Computed values

We ran r2SCAN on cubic LiGaC (lithium gallium carbide) (F-43m) (constrained to the LiAlC lattice) and found that its calculated band gap is 1.3 eV. We ran LDA on hexagonal C3 Si2 Ta1 (P6_3mc) and found that its calculated band gap is 0.0 eV.